Computed values

Crystal & Case & Functional & Isotropic part of the nitrogen-14 hyperfine tensor [MHz] & Dipolar hyperfine coupling T of ¹⁴N (A∥ = A$_{iso}$ + 2T) [MHz] & ¹⁴N NQCC [MHz] & Voronoi spin population of the atom [electrons] \\
\hline
wurtzite aluminum nitride & substitutional cobalt impurity at the aluminum site, charge +1, spin 5/2, about C3v symmetry, nucleus: N with 4 Al at 1.88 to 1.91 Å, 3.08 Å from the atom with the most spin & PBEsol on HSE06 geometries & -0.17 & 0.14 & -0.04 & 0.009 \\